Calculated properties

crystal	space group	functional	result
monoclinic potassium bismuth manganese selenide (K3Bi2MnSe6)	C2/m, No. 12	r2SCAN+rVV10	nearest neighbours (Mn–Se) 2.57 Å; nearest neighbours (Bi–Se) 2.92 Å; nearest neighbours (K–Se) 3.20 Å
trigonal thallium neptunium tin chloride (TlNpSnCl6)	P-31c, No. 163	r2SCAN+U	nearest neighbours (Np–Cl) 2.77 Å; nearest neighbours (Sn–Cl) 2.84 Å; nearest neighbours (Tl–Cl) 3.23 Å
monoclinic barium rhodium phosphide (BaRh3P2)	C2/m, No. 12	DFT (r2SCAN)	nearest neighbours (Rh–P) 2.29 Å; nearest neighbours (Ba–P) 3.32 Å
monoclinic manganese rhodium telluride (MnRhTe4)	P2/m, No. 10	r2SCAN+rVV10	nearest neighbours (Rh–Te) 2.65 Å; nearest neighbours (Mn–Te) 2.70 Å
C12H32Er2O22	P-1	r2SCAN+rVV10	nearest neighbours (H–O) 0.97 Å; nearest neighbours (H–C) 1.09 Å; nearest neighbours (C–O) 1.25 Å; nearest neighbours (Er–O) 2.26 Å
tetragonal intermetallic Sr2AuSn	P4/mmm, No. 123	DFT (r2SCAN)	nearest neighbours (Sr–Au) 3.42 Å; nearest neighbours (Sr–Sn) 3.42 Å
CaCuZn3	Cmcm	DFT (r2SCAN)	nearest neighbours (Cu–Zn) 2.42 Å; nearest neighbours (Ca–Cu) 3.13 Å
brownmillerite-type GaMnCa2O5	Pnma, No. 62	r2SCAN+U	nearest neighbours (Ga–O) 1.82 Å; nearest neighbours (Mn–O) 1.92 Å; nearest neighbours (Ca–O) 2.30 Å